When the gas-phase dissociative ionization e⁻ + Hf(CH2tBu)Cl3 → Hf(CH2tBu)Cl2⁺ (rearranged) + Cl + 2 e⁻ is calculated with r2SCAN-D4//ωB97X-D3(BJ) (remark: not checked against measurements), the thermochemical threshold at 0 K is 11.48 eV.

We ran CCSD(T)//ωB97X-D3(BJ) on the gas-phase dissociative ionization e⁻ + SiCl2(OiPr) → SiCl2⁺ + OiPr + 2 e⁻ (remark: not checked against measurements) and found that its thermochemical threshold at 0 K is 12.80 eV.

We ran PBE0-D3(BJ)//ωB97X-D3(BJ) on dissociative electron ionisation of an isolated MnH molecule (products: Mn, H⁺, 2 e⁻) (remark: not checked against measurements; a ground state's spin is unsure) and found that its thermochemical threshold at 0 K is 15.39 eV.

When dissociative electron ionisation of an isolated BHBr molecule into BH⁺, atomic bromine and 2 outgoing electrons is calculated with B2GP-PLYP-D3(BJ)//ωB97X-D3(BJ) (remark: not checked against measurements), the thermochemical threshold at 0 K is 13.23 eV.

When the gas-phase dissociative electron attachment e⁻ + Si(OH)2(OEt)2 → Si(OH)(OEt)2 + OH⁻ is calculated with PBE0-D3(BJ)//ωB97X-D3(BJ) (remark: not checked against measurements), the thermochemical threshold at 0 K is 4.06 eV.

We ran ωB97M-V//ωB97X-D3(BJ) on electron-attachment-induced CF3 loss from gas-phase Zn(CF3)2 giving Zn(CF3)⁻ (remark: not checked against measurements) and found that its thermochemical threshold at 0 K is 1.32 eV.

We ran ωB97M-V//ωB97X-D3(BJ) on the appearance of H⁺ from gaseous BaH2 under electron impact (co-products: BaH + 2 e⁻) (remark: not checked against measurements) and found that its thermochemical threshold at 0 K is 16.00 eV.

When the gas-phase ion-pair formation e⁻ + MnMe(CO)2 → Mn(CO)2⁺ + CH3⁻ + e⁻ is calculated with r2SCAN-D4//ωB97X-D3(BJ) (remark: not checked against measurements), the thermochemical threshold at 0 K is 8.90 eV.

We ran CCSD(T)//ωB97X-D3(BJ) on the gas-phase dissociative ionization e⁻ + CHF=CH → CHFC⁺ + H + 2 e⁻ (parent molecule: 2-fluorovinyl radical) (remark: not checked against measurements) and found that its thermochemical threshold at 0 K is 15.08 eV.

We ran ωB97M-V//ωB97X-D3(BJ) on the gas-phase dissociative electron attachment e⁻ + AlMe3(OMe2) → AlMe2(OMe2)⁻ (as loosely held pieces) + CH3 (remark: not checked against measurements) and found that its thermochemical threshold at 0 K is 3.37 eV.

We ran PBE0-D3(BJ)//ωB97X-D3(BJ) on the Ge(NH2) + Cl⁻ channel of DEA to gaseous GeCl(NH2) (remark: not checked against measurements) and found that its thermochemical threshold at 0 K is 0.65 eV.

When gas-phase dissociative attachment (e + Sc(OH)2 → OH⁻ + Sc(OH)) is calculated with ωB97M-V//ωB97X-D3(BJ) (remark: not checked against measurements; spin-contaminated), the thermochemical threshold at 0 K is 3.35 eV.